compound; case; functional; remark; q (stable for all EF in the 4H-SiC gap) [e]
a Si dangling bond (backed by two C and one N) with added OH near the interface of nitrided SiO2 on 4H-SiC(11-20); 0.7 Å into the 4H-SiC from interface 2; r2SCAN meta-GGA; "one site in one model; shallow levels aren't counted; a lower structure may be missing; its depth differs with its charge"; 0.00